Calculated properties

HSE12s predicts that Y2ZrN3 in P-3m1, No. 164 (pressurized to 16 GPa) has a calculated band-gap energy of 0.00 eV. HSE06 gives MgMoN2 in P63/mmc (at 12 GPa) a calculated band-gap energy of 1.38 eV.